| Crystal | Space group | Method | Remark | Result |
|---|---|---|---|---|
| Sc5NiGa4 | P4/mmm | r2SCAN | - | C11 124 GPa; C12 66.3 GPa; C13 82.2 GPa; C33 99.9 GPa; C44 66.6 GPa; C66 73.8 GPa |
| Sr6BiAlB6O18 | #148 | r2SCAN | - | C15 5.6 GPa |
| Zr2ON2 | #1 | r2SCAN | - | C44 101 GPa; C55 96.2 GPa; C66 95.2 GPa; C14 -0.1 GPa; C15 -0.4 GPa; C16 -1.8 GPa |
| AgCu2GaS4 | Pmn21 | r2SCAN | - | C11 104 GPa; C12 69.0 GPa; C13 59.7 GPa; C22 97.5 GPa; C23 56.8 GPa; C33 143 GPa |
| Mn2YCaO6 | #31 | r2SCAN+U | - | C44 53.7 GPa; C55 95.7 GPa; C66 117 GPa |
| Ba8Si | #139 | r2SCAN | - | C11 8.6 GPa; C12 6.8 GPa; C13 7.8 GPa; C33 24.5 GPa; C44 9.3 GPa; C66 3.8 GPa |
| Ni4Fe3 | #139 | r2SCAN | elastically unstable | C11 172 GPa; C12 258 GPa; C13 175 GPa; C33 209 GPa; C44 129 GPa; C66 153 GPa |
| Sr2(Se2O5)(SeO3) | P-1 | r2SCAN | - | C24 3.3 GPa; C25 -4.3 GPa; C26 1.2 GPa; C34 2.2 GPa; C35 -2.3 GPa; C36 2.2 GPa |